Calculated properties

## VPaLiO5 (C2/c)
DFT-r2SCAN results
average volume of lithium atoms by Bader partitioning: 3.6 Å^3
average volume of protactinium atoms by Bader partitioning: 16.1 Å^3
average volume of vanadium atoms by Bader partitioning: 8.6 Å^3
average volume of oxygen atoms by Bader partitioning: 18.5 Å^3

## Cr3Zn2O8 (P-1)
r2SCAN+U shifted to the HSE06 gap results
refractive index in the long-wavelength limit: 2.53
high-frequency relative permittivity: 6.38
index of refraction at 589 nm: 3.39
optical anisotropy Δn in the long-wavelength limit: 0.533
birefringence value (Δn) at λ = 589 nm: 1.409
optical absorption edge at 1 μm⁻¹ (direct transitions only): 2.06 eV

## Cu2Pt5Mn (I4/mmm)
DFT-r2SCAN results
mean atoms-in-molecules (AIM) charge on Mn: 1.13 e
mean atoms-in-molecules (AIM) charge on Pt: -0.38 e
mean atoms-in-molecules (AIM) charge on Cu: 0.38 e

## PdRhSc2 (Fm-3m)
DFT-r2SCAN results
real relative permittivity (n² − k²) at 633 nm: -4.5
ε″(633 nm): 9.1

## HgLi2GeO4 (I-42m)
r2SCAN shifted to the HSE06 gap results
theoretical absorption onset energy minus bandgap: 0.57 eV
optical absorption edge at 10 μm⁻¹ (direct transitions only): 3.73 eV
coefficient of direct absorption for 589 nm light: 0.00 per μm
ideal solar cell efficiency for a 0.5 μm thick absorber with direct absorption only: 2.6 %

## NpAcTl2Se4 (P2/m)
r2SCAN+rVV10 shifted to the HSE06 gap results
refractive index in the long-wavelength limit: 2.64
high-frequency relative permittivity: 6.97
index of refraction at 589 nm: 3.04
optical anisotropy Δn in the long-wavelength limit: 0.108
birefringence value (Δn) at λ = 589 nm: 0.623
optical absorption edge at 1 μm⁻¹ (direct transitions only): 2.19 eV

## IrCuF6 (C2/c)
DFT-r2SCAN results
ΔHf: -1.7 eV/atom

## Ba2Cr4GeSe10 (P-1)
r2SCAN+rVV10 results
hull distance: 0.0 meV/atom
cohesion energy: 4.14 eV/atom
density: 5.43 g/cm3
expt.: density = 5.456 g/cm³ (triclinic, calculated from X-ray cell)